{"compound": "orthorhombic Cu2SeSO8", "space_group": "Amm2", "method": "DFT (PBE)", "V/N [Å3/atom]": 12}